crystal  symmetry  system  theory  remark  highest zone-center phonon [cm⁻¹]
Au2Ag3  I4/mmm  at 3 GPa  r2SCAN meta-GGA  without LO-TO splitting  152
Ca2Co3Cu  R-3m  -  HSE06 hybrid DFT  without LO-TO splitting  245
Pd4InGaAl4 intermetallic  C2/m, #12  -  r2SCAN meta-GGA  without LO-TO splitting  334
Zr3MoC2N2  P-6m2, #187  -  DFT (PBEsol)  without LO-TO splitting  705
Li2Mg2InGaO6  C2, #5  -  DFT (PBEsol)  without LO-TO splitting  592
Cs2SeF2Cl4  I4/mmm, #139  ε_[110] = +0.75%, uniaxial  HSE06 hybrid DFT  without LO-TO splitting  473
TlMgYCl6  P312  -  r2SCAN meta-GGA  without LO-TO splitting  287
Ga2Al2AsSb3  P3m1, #156  -1% (11-20) biaxial strain  PET-MAD-S 1.6 (machine-learned potential)  without LO-TO splitting  339
zirconium indium carbide Zr2InC  R3m, #160  -  r2SCAN meta-GGA  without LO-TO splitting  567
ScSb2Se2S2Br  C2/m  -2% uniaxial strain along [010]  SevenNet-0+D3(BJ) (machine-learned potential)  without LO-TO splitting  288
hcp Au  -  +1% [11-20] uniaxial strain, lateral dimensions fixed  SevenNet-0 (machine-learned potential)  without LO-TO splitting  106
TiCu2 intermetallic  Fd-3m, #227  -  EAM (force field)  without LO-TO splitting  371